monoclinic ZrO2 (P21/c), Pd on Zr's site, charge -1, spin 1/2, about C1 symmetry, nucleus: O with 3 Zr at 2.09 to 2.20 Å and 1 Pd at 2.25 Å, 2.25 Å from the atom with the most spin by HSE06 hybrid DFT -> isotropic hyperfine interaction with the oxygen-17 nucleus -73.1 MHz, anisotropic ¹⁷O hyperfine coupling constant b (A∥ = a + 2b) -16.2 MHz, quadrupolar coupling constant χ of oxygen-17 -2.17 MHz, η 0.19, spin-up minus spin-down electron count in the atom's Voronoi cell 0.103 electrons, PAW-sphere s spin population of the atom 0.009 electrons
m-hafnium oxide, yttrium dopant on a hafnium site neighboring a lutetium dopant on a hafnium site, charge -1, spin 1/2, about C1 symmetry, nucleus: O with 1 Hf at 2.10 Å, 1 Lu at 2.24 Å and 1 Y at 2.34 Å, with the most spin by DD-PBE0 on HSE06 geometries (remark: this charge is never the stable one) -> isotropic hyperfine interaction with the oxygen-17 nucleus -39.9 MHz, anisotropic ¹⁷O hyperfine coupling constant b (A∥ = a + 2b) -120 MHz, quadrupolar coupling constant χ of oxygen-17 -14.8 MHz, spin-up minus spin-down electron count in the atom's Voronoi cell 0.814 electrons
theta-alumina, vacancy on the aluminum sublattice neighboring a hafnium dopant on an aluminum site, charge 0, spin 1, on the Al site with 4 O at a mean 1.77 Å and the Al site with 4 O at a mean 1.77 Å, about Cs symmetry, nucleus: O with 3 Al at 1.76 to 1.88 Å, 2.67 Å from the atom with the most spin, mean of 2 alike by HSE06 hybrid DFT (remark: the ground state is unsure) -> isotropic hyperfine interaction with the oxygen-17 nucleus -0.88 MHz, anisotropic ¹⁷O hyperfine coupling constant b (A∥ = a + 2b) -2.14 MHz, quadrupolar coupling constant χ of oxygen-17 2.76 MHz, η 0.18, spin-up minus spin-down electron count in the atom's Voronoi cell 0.021 electrons, local p-channel spin population (PAW-sphere projection) 0.019 electrons